DFT results

plumbous oxide, isolated sheet, +6% in-plane uniaxial strain perpendicular to the shortest lattice vector, other dimensions fixed by PBE -> energy relative to the unstrained structure 10.73 meV atom⁻¹, in-plane uniaxial stress (+ tensile, − compressive) 1.321 N/m
ordered Sn0.5Si0.5O2 (P21, monoclinic), +1% (001) biaxial strain by PBEsol -> energy relative to the unstrained structure -0.027 meV atom⁻¹, average in-plane normal stress (+ tensile, − compressive) 0.236 GPa
ordered NiGe0.5Si0.5 (Pmc21, orthorhombic), uniaxial strain ε = +1% along [001] by MACE-MPA-0 (machine-learned potential) -> energy relative to the unstrained structure 0.492 meV atom⁻¹, σ_uniaxial (tensile > 0) 1.225 GPa
rock-salt indium mononitride, +0.8% (001) biaxial strain by GFN1-xTB (tight binding) -> energy relative to the unstrained structure 1.945 meV atom⁻¹, average in-plane normal stress (+ tensile, − compressive) 2.446 GPa
ScInAl2O6 (R3), +1% biaxial strain in the (10-10) plane by SevenNet-0 (machine-learned potential) -> energy relative to the unstrained structure 1.782 meV atom⁻¹, average in-plane normal stress (+ tensile, − compressive) 2.748 GPa
RuNiAl2 (P4/mmm, tetragonal), +2% (110) biaxial strain, out-of-plane dimension fixed by PET-MAD-S 1.6 (machine-learned potential) -> energy relative to the unstrained structure 12.98 meV atom⁻¹, average in-plane normal stress (+ tensile, − compressive) 7.879 GPa
ScAl3O6 (Cm, monoclinic), +2.4% (100) biaxial strain by rigid-ion Morse (force field) -> energy relative to the unstrained structure 10.05 meV atom⁻¹, average in-plane normal stress (+ tensile, − compressive) 6.610 GPa
NaLiNb2O6 (R3), +1.5% biaxial strain in the (11-20) plane, other dimensions held by MACE-MPA-0 (machine-learned potential) -> energy relative to the unstrained structure 3.453 meV atom⁻¹, average in-plane normal stress (+ tensile, − compressive) 2.918 GPa
InAlPSb (R3m), +1% biaxial strain in the (0001) plane by LDA -> energy relative to the unstrained structure 2.149 meV atom⁻¹, average in-plane normal stress (+ tensile, − compressive) 1.287 GPa
ordered Si0.5Ge0.25Sn0.25 (P3m1, trigonal), -1.5% (0001) biaxial strain by GFN1-xTB (tight binding) -> energy relative to the unstrained structure 3.398 meV atom⁻¹, average in-plane normal stress (+ tensile, − compressive) -1.315 GPa
nickelous oxide (R-3m, rhombohedral), +2.4% (11-20) biaxial strain by rigid-ion Morse (force field) -> energy relative to the unstrained structure 12.15 meV atom⁻¹, average in-plane normal stress (+ tensile, − compressive) 8.520 GPa
In2Ga2AlAs5 (R3m, rhombohedral), uniaxial strain ε = -1% along [1-100] by PET-MAD-S 1.6 (machine-learned potential) -> energy relative to the unstrained structure 0.622 meV atom⁻¹, σ_uniaxial (tensile > 0) -0.834 GPa
rock-salt tantalum(IV) carbide, uniaxial strain ε = +1.5% along [111] by LAK (remark: doubtful: it includes the strain energy of another functional's geometry) -> energy relative to the unstrained structure -1.725 meV atom⁻¹
half-Heusler TiPtSn (F-43m, cubic), +1.5% (001) biaxial strain by CHGNet 0.3.0 (machine-learned potential) -> energy relative to the unstrained structure 1.337 meV atom⁻¹, average in-plane normal stress (+ tensile, − compressive) 0.949 GPa
GeSc2S2Te2, isolated sheet, under an in-plane biaxial strain of -1% by SevenNet-0 (machine-learned potential) -> energy relative to the unstrained structure 1.494 meV atom⁻¹, mean normal membrane stress (tension positive) -1.266 N/m
Ga3AlPSb3 (Cm, monoclinic), shear strain of +2.4% between the [100] and [010] directions by PET-OMat-S (machine-learned potential) -> energy relative to the unstrained structure 1.182 meV atom⁻¹, shear stress σ_s 0.579 GPa
YSc2InN4 (P2/m), +2.25% biaxial strain in the (001) plane by PBEsol -> energy relative to the unstrained structure 15.01 meV atom⁻¹, average in-plane normal stress (+ tensile, − compressive) 8.828 GPa
ordered AlP0.5As0.5 (R3m, rhombohedral), -0.5% (0001) biaxial strain by SevenNet-l3i5 (machine-learned potential) -> energy relative to the unstrained structure 0.608 meV atom⁻¹, average in-plane normal stress (+ tensile, − compressive) -0.866 GPa
Ge7Sn (P3m1), +1% biaxial strain in the (0001) plane by PBEsol -> energy relative to the unstrained structure 1.889 meV atom⁻¹, average in-plane normal stress (+ tensile, − compressive) 1.330 GPa
In2SbCl (Pmn21, orthorhombic), uniaxial strain ε = +1% along [010] by PBEsol -> energy relative to the unstrained structure 0.354 meV atom⁻¹, σ_uniaxial (tensile > 0) 0.392 GPa
Sc2In2AlGaN6 (Pm), +0.5% biaxial strain in the (010) plane by PET-MAD-S 1.6 (machine-learned potential) -> energy relative to the unstrained structure 0.842 meV atom⁻¹, average in-plane normal stress (+ tensile, − compressive) 2.372 GPa
Fe2Co2BC (Pm, monoclinic), uniaxial strain ε = +3% along [100] by PET-OMat-S (machine-learned potential) -> energy relative to the unstrained structure 4.354 meV atom⁻¹, σ_uniaxial (tensile > 0) 4.570 GPa
high quartz (silicon(IV) oxide), shear strain of +4.5% between the [11-20] and [1-100] directions by PBE -> energy relative to the unstrained structure 4.924 meV atom⁻¹, shear stress σ_s 2.496 GPa
CdZn3S3Se (R3m, rhombohedral), +1% (0001) biaxial strain by Stillinger-Weber (force field) -> energy relative to the unstrained structure 1.932 meV atom⁻¹, average in-plane normal stress (+ tensile, − compressive) 1.376 GPa
Sr2ZrSnO6 (I4/m, tetragonal), +2.25% (001) biaxial strain, out-of-plane dimension fixed by r2SCAN -> energy relative to the unstrained structure 14.02 meV atom⁻¹, average in-plane normal stress (+ tensile, − compressive) 7.240 GPa
TaNb2VO10 (Pm, monoclinic), uniaxial strain ε = +0.75% along [100] by r2SCAN+D3(BJ) -> energy relative to the unstrained structure 0.322 meV atom⁻¹, σ_uniaxial (tensile > 0) 1.209 GPa
HfSnS4 (Imma), -2.25% biaxial strain in the (010) plane, other dimensions held by MACE-MPA-0 (machine-learned potential) -> energy relative to the unstrained structure 8.299 meV atom⁻¹, average in-plane normal stress (+ tensile, − compressive) -2.617 GPa
ordered MoSe0.5Te1.5, isolated sheet, +1% uniaxial strain along the shortest lattice vector by Stillinger-Weber (force field) -> energy relative to the unstrained structure 0.917 meV atom⁻¹, in-plane uniaxial stress (+ tensile, − compressive) 0.825 N/m
InGaAl2P4 (P3m1, trigonal), +1.5% (0001) biaxial strain by PBEsol -> energy relative to the unstrained structure 5.013 meV atom⁻¹, average in-plane normal stress (+ tensile, − compressive) 2.486 GPa
chalcopyrite copper aluminium disulphide, +4.5% strain along [100], no Poisson relaxation by MACE-MPA-0 (machine-learned potential) -> energy relative to the unstrained structure 11.55 meV atom⁻¹, σ_uniaxial (tensile > 0) 4.242 GPa
GeSi2 (I-4m2), +0.5% biaxial strain in the (001) plane by PBEsol -> energy relative to the unstrained structure 0.489 meV atom⁻¹, average in-plane normal stress (+ tensile, − compressive) 0.767 GPa
cuprite (red copper oxide), -1.5% (001) biaxial strain by PBEsol -> energy relative to the unstrained structure 0.840 meV atom⁻¹, average in-plane normal stress (+ tensile, − compressive) -0.646 GPa